Simulation summary

Task: estimate the HSE06 (relaxed in HSE06) result for interstitial oxygen in amorphous indium gallium zinc oxide (In:Ga:Zn = 3:2:1) (at a site where it rests at charge 0 as a peroxide ion, with O bonded to In at 2.11 Å, In at 2.34 Å, In at 2.56 Å, and O bonded to In at 2.17 Å, In at 2.26 Å, In at 2.31 Å) (remark: a learned potential made the glass; not checked against measurements, and a related check on crystals missed; the RPA puts such levels lower in energy; one site in one model; includes a lasting rearrangement of the glass).
Answer: trap depth E_c − E_t (0/2-) 1.02 eV

Q: What does ωB97M-V//ωB97X-D3(BJ) give for gaseous CH3CHBr (remark: not checked against measurements)?
A: The adiabatic ionization potential is 7.71 eV.

Q: What does rev-vdW-DF2 give for the band of the symmetric C-H stretch of CH3 bonded to C (one mode per cell) at the reacting site after the step Si-H* + Si(nPr)Cl3 → Si-Si(nPr)Cl2* + HCl on hydrogen-terminated silicon (100)-(2×1) with one hydrogen atom at each end of every dimer (1.2 nm² cell) (remark: the product may have lower forms)?
A: The harmonic frequency is 2935 cm^-1.

Task: estimate the r2SCAN ΔSCF on r2SCAN+rVV10 geometries result for a surface Hf atom (bonded to 6 O, and to C of the adsorbate; 1.6 Å below the adsorbate-free surface's top heavy atom) beside intact adsorbed (2,4-dimethylpentadienyl)(ethylcyclopentadienyl)ruthenium on hydroxylated monoclinic HfO2(-111), with 2.3 terminal OH and 2.3 bridging OH per nm² (coverage 0.76 per nm²) (remark: its lab check passed, but had no case like this; less sure for a transition metal in a compound).
Answer: Hf 4f7/2 binding energy shift relative to the substrate peak 0.16 eV, Hf 4f7/2 initial-state shift vs. the substrate line 0.21 eV and Hf 4f7/2 core-level shift from the substrate line (final-state part only) -0.05 eV

Q: What does ωB97X-D3(BJ) give for gaseous InMe2Br (name: bromodimethylindium)?
A: The Hirshfeld atomic charge of In is 0.61 e, the net Hirshfeld charge of each methyl (CH3) ligand is -0.15 e and the Hirshfeld atomic charge of Br is -0.30 e.

Q: What does RPBE//rev-vdW-DF2 give for the surface reaction CH₃CH₂CH₂CH₃_ads → CH₃CH₂CH₂CH₂_ads + H_ads on single-crystal Co(0001)?
A: The E_TS relative to the gas-phase reactant is 1.51 eV.

Task: estimate the r2SCAN+rVV10 result for the band of the Si-O stretch of OH bonded to Si (mixed with the motion of the slab's own bonds; the lower in wavenumber of 2 such; one mode per cell) at the reacting site before the step O-SiHCl2* + H2O → O-SiHCl(OH)* + HCl (earlier: SiHCl3 binds at O-H and loses Cl as HCl) on OH-terminated amorphous SiO₂ (4.1 OH nm⁻²) (1.5 nm² cell) (remark: one small patch, and a learned potential made the glass).
Answer: mean length of the bonds involved in the stretch 1.626 Å, Cartesian interatomic force constant along the bond 26.2 eV/Å² and assigned motion's contribution to the vibrational band 73 %

Q: What does optB88-vdW//r2SCAN+rVV10 give for the reaction HfCp(NMe2)3 → Hf(C5H5)(NMe2)2* + NMe2* (HfCp(NMe2)3 = (cyclopentadienyl)tris(dimethylamido)hafnium) at a full inhibitor layer of bis(dimethylamino)dimethylsilane (bound by SiMe2(NMe2)2 → SiC6H17N2* + ½ H2; 1.9 per nm²) on bare Ru(0001) (1.57 nm² cell) (remark: not checked against measurements; an unconfirmed saddle; the inhibitors move aside, over an unknown barrier)?
A: The apparent barrier (transition state vs. separated reactants) is 2.11 eV, the E_a from the adsorbed state is 3.07 eV and the ΔE_TS, inhibited minus uninhibited surface, each at its best site is 3.82 eV.

Q: What does HSE06 (partly with r2SCAN force constants) + T-matrix and Boltzmann transport give for a vacant In lattice site in cubic indium sesquioxide (C2-symmetric In site, charge -3, no free-carrier scattering) (remark: the same calculation in r2SCAN missed its lab check on dopants that give free carriers; the defect's scattering is probably a little low; the change in the bonds probably reaches beyond the atoms calculated; rough, as it's largely extrapolated to long waves; a lower structure may have been missed; this charge state may not be the stable one)?
A: The phononic thermal conductivity at 300 K with 1 × 10²¹ defects per cubic centimetre is 5.12 W/m-K.

Q: What does PBE0-D3(BJ)//ωB97X-D3(BJ) give for the gas-phase dissociative electron attachment e⁻ + GeF2 → GeF + F⁻ (remark: not checked against measurements)?
A: The thermochemical threshold at 0 K is 2.28 eV.

Q: What does ωB97X-D3(BJ) give for gaseous Te(NMe2) (name: (dimethylamido)tellurium)?
A: The tellurium–nitrogen distance is 1.963 Å.

Task: estimate the RPBE on rescaled r2SCAN geometries result for a freestanding (110) thin film (t = 0.64 nm) of IrAl in #221 (3 atomic layers, 300 K, current along [001]) (remark: not checked against measurements).
Answer: Sharvin conductance per width G_Sh/W at a Fermi-level offset of -0.2 eV 8.52 G₀/nm, Sharvin conductance per width G_Sh/W at a Fermi-level offset of -0.1 eV 8.64 G₀/nm, Sharvin conductance per width G_Sh/W at a Fermi-level offset of +0.1 eV 8.31 G₀/nm and Sharvin conductance per width G_Sh/W at a Fermi-level offset of +0.2 eV 7.86 G₀/nm

Task: estimate the DFT (PBEsol) result for wurtzite GaN co-doped with Zn (12.5% of cation sites) and Hf (12.5% of cation sites) (stress-free, one quasi-random Ga36Zn6Hf6N48 cell) (remark: the same calculation in HSE06 missed its lab check).
Answer: calculated VBM–CBM gap (counting any defect levels) 1.25 eV

Q: What does rev-vdW-DF2 give for an adlayer of atomic O on Si-terminated C49-TiSi2(021) (axes a < c < b) (1.36 nm² cell) (remark: the surface itself rearranges; may be far too high, as forms that rebuild the surface were set aside)?
A: The work function at a coverage of 14.7 per nm² is 5.74 eV, the Bader net charge per adsorbed species (mean) at 14.7/nm² is -1.52 e, the work function at a coverage of 16.9 per nm² is 5.50 eV and the Bader net charge per adsorbed species (mean) at 16.9/nm² is -1.51 e.

Task: estimate the RPBE//r2SCAN+rVV10 result for the reaction 1/2 Cl2(g) → Cl(surface) on Cl-adsorbed Pt(110) (θ = 9.2 Cl/nm², initially adsorbate-free surface) (0.87 nm² cell) (remark: r2SCAN+rVV10 missed its lab check; its electronic state is in doubt; r2SCAN+rVV10's magnetism here may be an artefact).
Answer: integral reaction energy at this coverage, averaged from zero coverage -1.06 eV and average reaction energy from 6.9 per nm² to this coverage -0.33 eV

Q: What does CCSD(T)//ωB97X-D3(BJ) give for the gas-phase dissociative ionization e⁻ + HfCl3(NHMe) → HfCl2(NHMe) + Cl⁺ + 2 e⁻ (remark: not checked against measurements)?
A: The thermochemical threshold at 0 K is 18.17 eV.